Calculated properties

formula & space group & system & method & remark & result \\
\hline
monoclinic HfO$_2$ & - & $\mathrm{Ca_{Hf}}$–$\mathrm{H_{i}}$ complex, charge 0, spin 1/2, about C1 symmetry, nucleus: Hf with 7 O at 2.04 to 2.24 Å, 3.45 Å from the atom with the most spin, mean of 2 alike & DFT-HSE06 & this charge is never the stable one; the isotropic part lacks core polarization & A$_{iso}$(¹⁷⁷Hf) -7.94 MHz; axial part (A∥ − A$_{iso}$)/2 of the ¹⁷⁷Hf hyperfine tensor 0.40 MHz \\
C1 Zr1 & No. 225 & vacancy-assisted Sn migration, substitutional on the Zr site, paired with V_Zr & optB86b-vdW on r²SCAN geometries & the same calculation in r2SCAN missed its lab check; a lower path may be missing & diffusion activation energy at constant vacancy concentration 3.06 eV \\
a-In–Ga–Zn–O with cation ratio In:Ga:Zn = 5:1:6 & - & O atom (neighbours Zn at 1.86 Å (which has 4 O), Zn at 1.88 Å (4 O), In at 2.03 Å (4 O)), undefected host, quenched structure no. 5, broadening width 1 eV, energies corrected to reproduce the experimental peak in ZnO & r²SCAN with a full core hole & such values missed their lab check; a learned potential made the glass & onset energy of the oxygen K-edge NEXAFS spectrum at the 0.25 Mb level 531.71 eV; center of mass of the O K-edge XAS spectrum between 528 and 548 eV 538.61 eV; O K-edge XANES peak energy (peak 1 of 2) 533.8 eV; hν at the 2nd of 2 O K-edge absorption maxima 537.0 eV \\
bixbyite In2O3 & Ia-3 & Mg on In's site next to Ti on In's site, charge +1, spin 1/2, on the In site with 6 O at a mean 2.18 Å and the In site with 6 O at a mean 2.19 Å, about C1 symmetry, nucleus: In with 5 O at 2.10 to 2.20 Å, 2.63 Å from the atom with the most spin & DFT-HSE06 & a lower, rearranged state exists & NQCC of ¹¹⁵In 171 MHz; quadrupole asymmetry parameter 0.50; Voronoi atomic spin population ρ -0.002 electrons; l = 0 projected spin population in the atom's PAW sphere -0.005 electrons; p-orbital spin population in the atom's PAW sphere -0.004 electrons; d-orbital spin population in the atom's PAW sphere 0.004 electrons \\
Co & No. 194 & strained along the (11-20) plane normal, no lateral cell relaxation & RPBE & past the first instability in PBEsol & true stress in tension at 60% strain 27.3 GPa; true stress in tension at 63% strain 27.4 GPa; true stress in tension at 66% strain 27.4 GPa; true stress in tension at 67.5% strain 26.9 GPa; true stress in tension at 69% strain 24.5 GPa \\
homogeneous gas-phase protolytic reaction between In(CH$_3$)$_3$ and CH$_3$CH$_2$OH producing In(CH$_3$CH$_2$O)(CH$_3$)$_2$ and CH$_4$ & - & - & transition-state theory with Eckart tunneling on CCSD(T)//ωB97X-D3(BJ) & the same calculation in ωB97M-V missed its lab check on rates; its basis overbinds saddles with such heavy atoms, so the barrier is probably too low & log10(k$_∞$/cm³ molecule⁻¹ s⁻¹) at 100 °C -18.4; log10(k$_∞$/cm³ molecule⁻¹ s⁻¹) at 200 °C -17.8; log10(k$_∞$/cm³ molecule⁻¹ s⁻¹) at 300 °C -17.3; log10(k$_∞$/cm³ molecule⁻¹ s⁻¹) at 400 °C -16.9 \\
Co1 Si2 & No. 225 & B trapped at a vacancy of Co, 8 Si around B, vacancy creation plus B insertion, α-boron and elemental Co reservoirs & PBEsol on rescaled r²SCAN geometries & not checked against measurements & E$_{sol}$ (no ZPE) 1.64 eV \\
a 6-atom Mg cluster on Al(111) & - & lowest form found, unreacted with the surface & r²SCAN+rVV10 & this method missed its lab check & E$_b$/n relative to isolated adatoms (positive = attractive) 0.35 eV; dissociation energy for loss of one atom as an isolated adatom 0.46 eV; E$_f$/atom, referenced to the bulk metal 0.23 eV; E$_b$ = (E$_{slab}$ + n E$_{atom}$ − E$_{cluster}$/slab)/n 1.58 eV; fragmentation energy into adsorbed clusters of 4 and 2 atoms 0.62 eV; fragmentation energy into adsorbed clusters of 3 and 3 atoms 0.59 eV \\